r2SCAN gives tetragonal La2Ni4ZnSi3 [P-4m2] an abs. cross section per particle volume (small sphere in water, 400–700 nm) of 20 μm²/μm³ and an abs. cross section per particle volume (small sphere in water, 700–1350 nm) of 7.1 μm²/μm³.

r2SCAN predicts that MgRhIrSn [F-43m] has an abs. cross section per particle volume (small sphere in water, 400–700 nm) of 17 μm²/μm³ and an abs. cross section per particle volume (small sphere in water, 700–1350 nm) of 6.6 μm²/μm³.

r2SCAN gives cubic Mg2CuAg [Fm-3m] an abs. cross section per particle volume (small sphere in water, 400–700 nm) of 12 μm²/μm³ and an abs. cross section per particle volume (small sphere in water, 700–1350 nm) of 3.1 μm²/μm³.

r2SCAN predicts that Ti3Ir3Ge2Si [P-62m] has an abs. cross section per particle volume (small sphere in water, 400–700 nm) of 11 μm²/μm³ and an abs. cross section per particle volume (small sphere in water, 700–1350 nm) of 4.2 μm²/μm³.

r2SCAN predicts that tetragonal Ti4NbRu5 [P4/mmm] has an abs. cross section per particle volume (small sphere in water, 400–700 nm) of 6.5 μm²/μm³ and an abs. cross section per particle volume (small sphere in water, 700–1350 nm) of 3.5 μm²/μm³.

r2SCAN+rVV10 predicts that antiperovskite La3InN [Pm-3m] has an abs. cross section per particle volume (small sphere in water, 400–700 nm) of 24 μm²/μm³ and an abs. cross section per particle volume (small sphere in water, 700–1350 nm) of 3.9 μm²/μm³.

r2SCAN gives B19 WIr an abs. cross section per particle volume (small sphere in water, 400–700 nm) of 7.2 μm²/μm³ and an abs. cross section per particle volume (small sphere in water, 700–1350 nm) of 5.9 μm²/μm³.

r2SCAN predicts that Sr2RhAu3Ge4 [P-4m2] has an abs. cross section per particle volume (small sphere in water, 400–700 nm) of 26 μm²/μm³ and an abs. cross section per particle volume (small sphere in water, 700–1350 nm) of 5.0 μm²/μm³.